When Re on the Ga site in gallium(III) nitride (GaN) (charge +2, spin 1, about C3v symmetry, nucleus: Ga with 4 N at 1.92 to 2.02 Å, 3.25 Å from the atom with the most spin, mean of 6 alike) is calculated with PBEsol on HSE06 geometries (remark: the isotropic part lacks core polarization), the A_iso(⁶⁹Ga) is 47.1 MHz and the anisotropic part (A∥ − a_iso)/2 of the ⁶⁹Ga hyperfine interaction is 3.64 MHz.

We ran HSE06 on a complex of Be on the Ga site and Ge on the Ga site in β-gallia (C2/m, No. 12) (charge +1, spin 1/2, on the Ga site with 4 O at a mean 1.84 Å and the Ga site with 4 O at a mean 1.84 Å, about C1 symmetry, nucleus: Ga with 6 O at 1.91 to 2.09 Å, 2.09 Å from the atom with the most spin) (remark: the isotropic part lacks core polarization) and found that its A_iso(⁶⁹Ga) is -51.6 MHz and its anisotropic part (A∥ − a_iso)/2 of the ⁶⁹Ga hyperfine interaction is -0.91 MHz.

When a complex of Ga on the Zr site and N on the O site in baddeleyite (zirconium oxide) (charge +3, spin 1/2, on the O site with 3 Zr at a mean 2.09 Å, about C1 symmetry, nucleus: Ga with 4 O at 1.86 to 1.97 Å and 1 N at 1.94 Å, part of the defect, 1.94 Å from the atom with the most spin) is calculated with HSE06 (remark: the isotropic part lacks core polarization), the A_iso(⁶⁹Ga) is 99.0 MHz and the anisotropic part (A∥ − a_iso)/2 of the ⁶⁹Ga hyperfine interaction is 11.4 MHz.

We ran r2SCAN on HSE06 geometries on a complex of Mg on the Ga site and Zn on the Ga site in gallium(III) phosphide (GaP) (charge -1, spin 1/2, about Cs symmetry, nucleus: Ga with 4 P at 2.32 to 2.37 Å, 2.32 Å from the atom with the most spin, mean of 2 alike) (remark: probably depends on the cell's size; the isotropic part lacks core polarization; in a test radical the isotropic part was over 25% off the all-electron value) and found that its A_iso(⁶⁹Ga) is -34.7 MHz and its anisotropic part (A∥ − a_iso)/2 of the ⁶⁹Ga hyperfine interaction is -1.21 MHz.

We ran HSE06 on a complex of Li on the Zn site and F at an interstitial site in monoclinic IGZO (InGaZnO₄) (P2/m, No. 10) (Ga and Zn ordered in rows, charge -1, spin 1/2, about C1 symmetry, nucleus: Ga with 4 O at 1.82 to 1.87 Å, 1.82 Å from the atom with the most spin) (remark: the isotropic part lacks core polarization) and found that its A_iso(⁶⁹Ga) is -88.5 MHz and its anisotropic part (A∥ − a_iso)/2 of the ⁶⁹Ga hyperfine interaction is 1.62 MHz.

When Pt at an interstitial site in gallium(III) arsenide (GaAs) (charge +1, spin 1/2, about C1 symmetry, nucleus: Ga with 3 As at 2.40 to 2.57 Å and 1 Pt at 2.43 Å, 3.0 Å from the atom with the most spin) is calculated with DD-PBE0 on HSE06 geometries (remark: the isotropic part lacks core polarization), the A_iso(⁶⁹Ga) is 54.1 MHz and the anisotropic part (A∥ − a_iso)/2 of the ⁶⁹Ga hyperfine interaction is 5.11 MHz.

When a complex of Ga on the Al site and a vacant O site in theta-aluminium oxide (C2/m, No. 12) (charge -1, spin 1/2, on the Al site with 4 O at a mean 1.77 Å and the O site with 3 Al at a mean 1.79 Å, about C1 symmetry, nucleus: Ga with 3 O at 1.91 to 1.99 Å and 1 Al at 2.42 Å, part of the defect, 3.11 Å from the atom with the most spin) is calculated with HSE06 (remark: the isotropic part lacks core polarization), the A_iso(⁶⁹Ga) is 1951 MHz and the anisotropic part (A∥ − a_iso)/2 of the ⁶⁹Ga hyperfine interaction is 40.6 MHz.

We ran PBEsol on HSE06 geometries on Ga on Sn's site next to Ta on Sn's site in rutile SnO2 (P42/mnm) (charge +1, spin 1/2, about Cs symmetry, nucleus: Ga with 5 O at 1.94 to 2.16 Å, part of the defect, 2.16 Å from the atom with the most spin) (remark: the isotropic part lacks core polarization) and found that its A_iso(⁶⁹Ga) is -41.1 MHz and its anisotropic part (A∥ − a_iso)/2 of the ⁶⁹Ga hyperfine interaction is 0.53 MHz.

When a complex of Ga on the Si site and K at an interstitial site in alpha-quartz silicon dioxide (charge +1, spin 1/2, about C1 symmetry, nucleus: Ga with 4 O at 1.75 to 1.93 Å, part of the defect, 1.93 Å from the atom with the most spin) is calculated with r2SCAN on HSE06 geometries (remark: HSE06, which gave the structure, may spread the hole too far; the isotropic part lacks core polarization; in a test radical the isotropic part was over 25% off the all-electron value), the A_iso(⁶⁹Ga) is -73.3 MHz and the anisotropic part (A∥ − a_iso)/2 of the ⁶⁹Ga hyperfine interaction is -1.38 MHz.

We ran HSE06 on a complex of Ca on the Al site and Ga on the Al site in aluminum nitride (AlN) (charge +1, spin 1, about C1 symmetry, nucleus: Ga with 4 N at 1.92 to 1.95 Å, part of the defect, 1.95 Å from the atom with the most spin) (remark: the isotropic part lacks core polarization) and found that its A_iso(⁶⁹Ga) is -44.1 MHz and its anisotropic part (A∥ − a_iso)/2 of the ⁶⁹Ga hyperfine interaction is 0.91 MHz.

When a complex of Ga on the Ti site and a vacant O site in rutile titania (charge 0, spin 1/2, about C1 symmetry, nucleus: Ga with 5 O at 1.83 to 1.95 Å, part of the defect, 7.3 Å from the atom with the most spin) is calculated with r2SCAN on HSE06 geometries (remark: the defect's images may have set the spin's place; the isotropic part lacks core polarization; in a test radical the isotropic part was over 25% off the all-electron value), the A_iso(⁶⁹Ga) is 1.45 MHz and the anisotropic part (A∥ − a_iso)/2 of the ⁶⁹Ga hyperfine interaction is -0.06 MHz.